Calculated properties

Q: What does r²SCAN give for Zr2VMn3 in P63/mmc?
A: The electric field gradient (EFG) Vzz at zirconium nuclei is -1.12 ×10²¹ V/m², the (Vxx − Vyy)/Vzz at the Zr site is 0.00, the magnitude of the Zr quadrupole coupling constant is 4.76 MHz, the highest Zr NQR frequency is 1.43 MHz, the electric field gradient (EFG) Vzz at vanadium nuclei is -0.22 ×10²¹ V/m² and the (Vxx − Vyy)/Vzz at the V site is 0.00.

Q: What does r²SCAN give for Pd6InSn in P4/mmm, no. 123?
A: The electric field gradient (EFG) Vzz at indium nuclei is 0.63 ×10²¹ V/m², the (Vxx − Vyy)/Vzz at the In site is 0.00, the magnitude of the In quadrupole coupling constant is 11.7 MHz, the highest In NQR frequency is 1.95 MHz, the electric field gradient (EFG) Vzz at tin nuclei is -0.51 ×10²¹ V/m² and the (Vxx − Vyy)/Vzz at the Sn site is 0.00.

Task: estimate the r2SCAN+U result for CsFe(SeO4)2 in P-3m1, no. 164.
Answer: electric field gradient (EFG) Vzz at cesium nuclei 2.66 ×10²¹ V/m², (Vxx − Vyy)/Vzz at the Cs site 0.01, magnitude of the Cs quadrupole coupling constant 0.221 MHz, highest Cs NQR frequency 0.047 MHz, electric field gradient (EFG) Vzz at iron nuclei 0.89 ×10²¹ V/m² and (Vxx − Vyy)/Vzz at the Fe site 0.00

Q: What does r²SCAN give for Y2Pd3Au3 in R32, no. 155?
A: The electric field gradient (EFG) Vzz at yttrium nuclei is -0.88 ×10²¹ V/m², the (Vxx − Vyy)/Vzz at the Y site is 0.00, the electric field gradient (EFG) Vzz at palladium nuclei is -8.19 ×10²¹ V/m², the (Vxx − Vyy)/Vzz at the Pd site is 0.41, the magnitude of the Pd quadrupole coupling constant is 131 MHz and the highest Pd NQR frequency is 38.0 MHz.

Task: estimate the r²SCAN result for La2CrPd3As4 in P-4m2, no. 115.
Answer: electric field gradient (EFG) Vzz at lanthanum nuclei 0.44 ×10²¹ V/m², (Vxx − Vyy)/Vzz at the La site 0.01, magnitude of the La quadrupole coupling constant 2.19 MHz, highest La NQR frequency 0.469 MHz, electric field gradient (EFG) Vzz at chromium nuclei 0.64 ×10²¹ V/m² and (Vxx − Vyy)/Vzz at the Cr site 0.00

Task: estimate the r²SCAN result for Ti2WB6 in P6/mmm, no. 191.
Answer: electric field gradient (EFG) Vzz at boron nuclei 0.20 ×10²¹ V/m², (Vxx − Vyy)/Vzz at the B site 0.60, magnitude of the B quadrupole coupling constant 0.193 MHz and highest B NQR frequency 0.102 MHz

Q: What does r2SCAN+U+rVV10 give for HgCo2Cl6 in C2/c?
A: The electric field gradient (EFG) Vzz at cobalt nuclei is 1.61 ×10²¹ V/m², the (Vxx − Vyy)/Vzz at the Co site is 0.67, the magnitude of the Co quadrupole coupling constant is 16.3 MHz and the highest Co NQR frequency is 3.34 MHz.

Task: estimate the r2SCAN+rVV10 result for NH4BC4N4 in I4_1/a, no. 88.
Answer: electric field gradient (EFG) Vzz at boron nuclei 0.00 ×10²¹ V/m²

Q: What does r2SCAN+rVV10 give for AuSCl in P-1, no. 2?
A: The electric field gradient (EFG) Vzz at sulfur nuclei is 17.6 ×10²¹ V/m², the (Vxx − Vyy)/Vzz at the S site is 0.82, the magnitude of the S quadrupole coupling constant is 29.5 MHz, the highest S NQR frequency is 16.3 MHz, the electric field gradient (EFG) Vzz at chlorine nuclei is 27.8 ×10²¹ V/m² and the (Vxx − Vyy)/Vzz at the Cl site is 0.02.

Q: What does r2SCAN+rVV10 give for CsAgSeBr6 in P312, no. 149?
A: The electric field gradient (EFG) Vzz at cesium nuclei is -5.45 ×10²¹ V/m², the (Vxx − Vyy)/Vzz at the Cs site is 0.00, the magnitude of the Cs quadrupole coupling constant is 0.452 MHz, the highest Cs NQR frequency is 0.097 MHz, the electric field gradient (EFG) Vzz at silver nuclei is 1.67 ×10²¹ V/m² and the (Vxx − Vyy)/Vzz at the Ag site is 0.00.

Q: What does r2SCAN+rVV10 give for Cd(BF4)I in C2/m, no. 12?
A: The electric field gradient (EFG) Vzz at cadmium nuclei is 6.84 ×10²¹ V/m², the (Vxx − Vyy)/Vzz at the Cd site is 0.42, the electric field gradient (EFG) Vzz at boron nuclei is -0.68 ×10²¹ V/m², the (Vxx − Vyy)/Vzz at the B site is 0.32, the magnitude of the B quadrupole coupling constant is 0.663 MHz and the highest B NQR frequency is 0.337 MHz.

Task: estimate the r²SCAN result for MnFeCo6 in Amm2, no. 38.
Answer: electric field gradient (EFG) Vzz at manganese nuclei -0.15 ×10²¹ V/m², (Vxx − Vyy)/Vzz at the Mn site 0.00, magnitude of the Mn quadrupole coupling constant 1.17 MHz, highest Mn NQR frequency 0.350 MHz, electric field gradient (EFG) Vzz at iron nuclei 0.78 ×10²¹ V/m² and (Vxx − Vyy)/Vzz at the Fe site 0.81

Task: estimate the r²SCAN result for BaSr2Ca6 in P42/mnm.
Answer: electric field gradient (EFG) Vzz at barium nuclei -2.50 ×10²¹ V/m², (Vxx − Vyy)/Vzz at the Ba site 0.41, magnitude of the Ba quadrupole coupling constant 14.3 MHz, highest Ba NQR frequency 7.33 MHz, electric field gradient (EFG) Vzz at strontium nuclei -0.95 ×10²¹ V/m² and (Vxx − Vyy)/Vzz at the Sr site 0.28

Q: What does r²SCAN give for Ca2Y in P-3m1, no. 164?
A: The electric field gradient (EFG) Vzz at calcium nuclei is -0.75 ×10²¹ V/m², the (Vxx − Vyy)/Vzz at the Ca site is 0.00, the magnitude of the Ca quadrupole coupling constant is 0.740 MHz, the highest Ca NQR frequency is 0.158 MHz, the electric field gradient (EFG) Vzz at yttrium nuclei is 3.31 ×10²¹ V/m² and the (Vxx − Vyy)/Vzz at the Y site is 0.00.

Q: What does r2SCAN+rVV10 give for K2Y2HfTe6 in C2/m, no. 12?
A: The electric field gradient (EFG) Vzz at hafnium nuclei is -4.14 ×10²¹ V/m², the (Vxx − Vyy)/Vzz at the Hf site is 0.58, the magnitude of the Hf quadrupole coupling constant is 337 MHz and the highest Hf NQR frequency is 69.8 MHz.

Q: What does r²SCAN give for Nb5Pd4P4 in I4/m, no. 87?
A: The electric field gradient (EFG) Vzz at phosphorus nuclei is 1.35 ×10²¹ V/m² and the (Vxx − Vyy)/Vzz at the P site is 0.78.

Q: What does r²SCAN give for CeNi5In in P6_3/mmc, no. 194?
A: The electric field gradient (EFG) Vzz at indium nuclei is -3.71 ×10²¹ V/m², the (Vxx − Vyy)/Vzz at the In site is 0.00, the magnitude of the In quadrupole coupling constant is 69.3 MHz and the highest In NQR frequency is 11.5 MHz.

Task: estimate the r2SCAN+rVV10 result for CsKBr2F2 in I4mm.
Answer: electric field gradient (EFG) Vzz at cesium nuclei 6.20 ×10²¹ V/m², (Vxx − Vyy)/Vzz at the Cs site 0.00, magnitude of the Cs quadrupole coupling constant 0.514 MHz, highest Cs NQR frequency 0.110 MHz, electric field gradient (EFG) Vzz at potassium nuclei -1.11 ×10²¹ V/m² and (Vxx − Vyy)/Vzz at the K site 0.00

Q: What does r2SCAN+rVV10 give for CsRb2KBr4 in P2/m, no. 10?
A: The electric field gradient (EFG) Vzz at cesium nuclei is -2.16 ×10²¹ V/m², the (Vxx − Vyy)/Vzz at the Cs site is 0.23, the magnitude of the Cs quadrupole coupling constant is 0.179 MHz, the highest Cs NQR frequency is 0.038 MHz, the electric field gradient (EFG) Vzz at potassium nuclei is 0.31 ×10²¹ V/m² and the (Vxx − Vyy)/Vzz at the K site is 0.33.

Task: estimate the r2SCAN+rVV10 result for MgCl2·6H2O in C2/m, no. 12.
Answer: electric field gradient (EFG) Vzz at magnesium nuclei 0.141 ×10²¹ V/m², (Vxx − Vyy)/Vzz at the Mg site 0.15, magnitude of the Mg quadrupole coupling constant 0.678 MHz, highest Mg NQR frequency 0.202 MHz, electric field gradient (EFG) Vzz at chlorine nuclei 2.27 ×10²¹ V/m² and (Vxx − Vyy)/Vzz at the Cl site 0.05

Q: What does r2SCAN+rVV10 give for silver antimony selenide (AgSbSe2) in Cm, no. 8?
A: The electric field gradient (EFG) Vzz at silver nuclei is 1.18 ×10²¹ V/m², the (Vxx − Vyy)/Vzz at the Ag site is 0.27, the electric field gradient (EFG) Vzz at antimony nuclei is -16.2 ×10²¹ V/m², the (Vxx − Vyy)/Vzz at the Sb site is 0.06, the magnitude of the Sb quadrupole coupling constant is 212 MHz and the highest Sb NQR frequency is 63.6 MHz.

Task: estimate the r2SCAN+U result for LiMn4O8 in P2_12_12_1, no. 19.
Answer: electric field gradient (EFG) Vzz at lithium nuclei 0.028 ×10²¹ V/m², (Vxx − Vyy)/Vzz at the Li site 0.84, magnitude of the Li quadrupole coupling constant 0.027 MHz and highest Li NQR frequency 0.015 MHz

Task: estimate the r²SCAN result for YMg2Cu4 in I4/mmm, no. 139.
Answer: electric field gradient (EFG) Vzz at yttrium nuclei -1.01 ×10²¹ V/m², (Vxx − Vyy)/Vzz at the Y site 0.00, electric field gradient (EFG) Vzz at magnesium nuclei 0.23 ×10²¹ V/m², (Vxx − Vyy)/Vzz at the Mg site 0.00, magnitude of the Mg quadrupole coupling constant 1.11 MHz and highest Mg NQR frequency 0.332 MHz

Task: estimate the r²SCAN result for Sr2TiPd3As4 in P-4m2, no. 115.
Answer: electric field gradient (EFG) Vzz at strontium nuclei 0.76 ×10²¹ V/m², (Vxx − Vyy)/Vzz at the Sr site 0.01, magnitude of the Sr quadrupole coupling constant 5.59 MHz, highest Sr NQR frequency 0.932 MHz, electric field gradient (EFG) Vzz at titanium nuclei 1.91 ×10²¹ V/m² and (Vxx − Vyy)/Vzz at the Ti site 0.00